Computed values

| compound | case | theory | remark | result |
|---|---|---|---|---|
| a fault with a vector of about [0.32 -0.5 0.18], which began as the Al-rich antiphase boundary on (1 0 1) with displacement vector 1/2[1 -1 0] in L12 Al3Sc | - | DFT (r2SCAN) | it slid to another displacement vector as it relaxed | excess volume per area (against the perfect crystal with as many atoms) 0.06 Å; shortest aluminum-aluminum distance 2.60 Å; min. Al-Sc interatomic distance, d_min 2.85 Å; shortest scandium-scandium distance 4.08 Å |
| asymmetric 48.9° grain boundary (1 -4 0)/(-10 -2 7) (Σ51) in L12 Al3Li | - | DFT (r2SCAN) | - | ΔV/A 0.46 Å; shortest lithium-lithium distance 2.78 Å; min. Li-Al interatomic distance, d_min 2.67 Å; shortest aluminum-aluminum distance 2.57 Å |
| asymmetric 48.2° grain boundary (5 -7 1)/(-1 -1 1) (Σ15) in CsCl-type NiAl | - | DFT (r2SCAN) | - | ΔV/A 0.32 Å; shortest aluminum-aluminum distance 2.54 Å; min. Al-Ni interatomic distance, d_min 2.28 Å; shortest nickel-nickel distance 2.28 Å |
| 1/2[1 -1 1] APB on the (3 1 0) plane of CsCl-type RuAl | - | DFT (r2SCAN) | - | ΔV/A 0.10 Å; shortest aluminum-aluminum distance 2.77 Å; min. Al-Ru interatomic distance, d_min 2.50 Å; shortest ruthenium-ruthenium distance 2.59 Å |
| antiphase boundary on (0 0 1) with displacement vector 1/2[1 0 0] in fluorite CoSi2 | - | DFT (r2SCAN) | - | ΔV/A 0.02 Å; shortest silicon-silicon distance 2.64 Å; min. Si-Co interatomic distance, d_min 2.28 Å; shortest cobalt-cobalt distance 2.58 Å |
| C54-TiSi2 grain boundary (asymmetric, (-7 1 5)/(0 1 -2), 77° misorientation) | with a the shortest axis and c the longest | DFT (r2SCAN) | - | ΔV/A 0.21 Å; shortest silicon-silicon distance 2.27 Å; min. Si-Ti interatomic distance, d_min 2.42 Å; shortest titanium-titanium distance 2.88 Å |
| a fault with a vector of about [0.58 -0.66 0.5], which began as the Rh-rich antiphase boundary on (2 1 0) with displacement vector 1/2[1 -1 1] in CsCl-type RhAl | - | DFT (r2SCAN) | it slid to another displacement vector as it relaxed | excess volume per area (against the perfect crystal with as many atoms) 0.32 Å; shortest aluminum-aluminum distance 2.77 Å; min. Al-Rh interatomic distance, d_min 2.51 Å; shortest rhodium-rhodium distance 2.82 Å |
| asymmetric 48.6° grain boundary (2 -5 0)/(-14 -1 8) (Σ87) in fcc Rh | - | DFT (r2SCAN) | - | ΔV/A 0.35 Å; shortest rhodium-rhodium distance 2.36 Å |